## HCOOH* → CHOH* + O* on Mo(110) precovered with 8.9 Cl/nm², supercell area of 1.12 nm²
rev-vdW-DF2 results
remark: this method missed its lab check on clean surfaces' barriers; the layer rearranges into a higher form than its reference, and a lower one may exist
activation energy from the adsorbed reactant: 0.50 eV
reverse activation barrier from the separately adsorbed products: 0.98 eV

## amorphous indium gallium oxide with an atomic In:Ga ratio of 1:5, Ga atom (bonded to 5 O; 3.37 Å from the defect) at interstitial H (charge -1; as a hydroxyl; nearest metals Ga at 2.6 Å, Ga at 2.6 Å, In at 2.8 Å, Ga at 3.1 Å and Ga at 3.1 Å)
HSE06 on r2SCAN geometries results
remark: such values missed their lab check; a learned potential made the glass; metals trap two of the electrons, and in HSE06 such forms are almost never as stable as charge +1
⁷¹Ga quadrupolar coupling constant C_Q: 16.5 MHz

## the gas-phase reaction Al(NEtMe)3 → AlH(NEtMe)2 + MeN=CHMe
r2SCAN-D4//PBE0-D3(BJ) results
remark: not checked against measurements; the saddle lies below the separated products
H_TS − H_reactants at 298 K, single step: 136.3 kJ mol⁻¹

## gas-phase reaction Se(NEtMe)2 → Se(NHMe)(NEtMe) + C2H4
ωB97M-V//PBE0-D3(BJ) results
remark: not checked against measurements
H_TS − H_reactants at 298 K, single step: 273.2 kJ mol⁻¹
G_TS − G_reactants at 298 K and 1 bar, single step: 275 kJ mol⁻¹
G_TS − G_reactants at 500 K and 1 bar, single step: 275 kJ mol⁻¹
G_TS − G_reactants at 700 K and 1 bar, single step: 275 kJ mol⁻¹